Crystal; Symmetry; Case; Method; Result
WRu2Al8; C2/m; -; PBEsol; density of states within about 0.4 eV of the Fermi level 0.418 states/eV per atom
TaPtGe; No. 62; -; optB88-vdW; density of states within about 0.4 eV of the Fermi level 0.528 states/eV per atom
YFeCd5; No. 123; in the YFeIn5 lattice; PBEsol; "density of states within about 0.4 eV of the Fermi level 0.901 states/eV per atom; shear modulus (Hill average) 23.47 GPa; Young's modulus (Hill average) 62.47 GPa; largest spin moment on one atom 2.557 μB; Poisson's ratio (Hill average) 0.331; longitudinal speed of sound in a polycrystal 3.478 km/s"
Pb6GeSi5; No. 156; -; r2SCAN; density of states within about 0.4 eV of the Fermi level 0.280 states/eV per atom